Calculated properties

| compound | case | theory | remark | EB(Zr 3d5/2) (adsorbate-free surface E_vac = 0, calibrated to one experimental line) [eV] |
|---|---|---|---|---|
| hydroxylated monoclinic ZrO2(001), with 7.5 bridging OH per nm² | surface Zr atom (bonded to 6 O, and to N of the adsorbate; 1.0 Å below the adsorbate-free surface's top heavy atom) beside the adsorbed product of the step O-H* + O-Hf(C5H5)(NMe2)2* → (O)2Hf(C5H5)(NMe2)* + HNMe2 (earlier: HfCp(NMe2)3 binds at O-H and loses NMe2 as HNMe2), coverage 0.93 per nm² | HSE06 ΔSCF on r²SCAN+rVV10 geometries | its lab check passed, but had no case like this; its calibration, in a metal, may not carry over; the product may have lower forms; less sure for a transition metal in a compound | 186.59 |